{"formula": "NPtTi3", "sg": "Pm-3m", "xc": "r²SCAN", "energy of formation [eV/atom]": -1.34}